Computed values

PBEsol+DMFT run on A15 V3Pt, Hf_V defect, doped with 16.7% hafnium finished: largest long-lived d-shell local moment in the paramagnetic state = 0.375 μB, maximum short-time (τ = 0) d-shell moment = 1.953 μB
r2SCAN+D3(BJ)-ATM run on Ca2OsInO6 (P21/c, #14), Al_In defect, site fraction 1/4 (remark: not the ground state) finished: net spin magnetic moment per cell = 12 μB, maximum site-projected spin moment = 1.601 μB
DFT (PBEsol) run on ScIrGa (Pnma), Zn substituting for Ga, 1 in 8 finished: D(E) averaged from about 0.4 eV below to about 0.4 eV above EF = 0.537 states/eV per atom
MVS run on RaAg2SiSe4 (I222, #23), (100) slab, thickness t = 10.3 Å (remark: doubtful: the cells may differ in a second way, such as a distortion that only some of them made, so their differences needn't come from the stated change) finished: E_vac − E_CBM = 3.5 eV
MACE-MPA-0 (machine-learned potential) run on Hf5MnFe4 (P4/mmm) finished: Voigt–Reuss–Hill shear modulus = 89.69 GPa, isotropic Young's modulus in the Voigt–Reuss–Hill (VRH) scheme = 224.5 GPa, elastic constant C11 = 290.8 GPa, elastic constant C12 = 81.67 GPa, elastic constant C13 = 80.08 GPa, elastic constant C33 = 289.7 GPa
MACE-MPA-0 (machine-learned potential) run on Hf4NbC4 (I4/m), neutral Ne interstitial, 36-atom cell, from the pure elements finished: defect formation enthalpy ΔHf = 0.1 eV
DD-r2SCANH run on monoclinic Ga2S3 (Cc), Se substituting for Ga (site 2 of 2), 8.33% Se finished: computed largest gap near EF = 1.359 eV, computed energy of the lowest unoccupied state relative to the highest occupied state = 1.294 eV, net spin magnetic moment per cell = 1 μB, maximum site-projected spin moment = 0.329 μB; vs experimental value: undoped Ga2S3 (α, monoclinic, Cc): optical gap 3.44 eV
hybrid DFT (HSE06) run on Ga2S2Te (I41md, #109) finished: formation energy from the elements = -0.7 eV/atom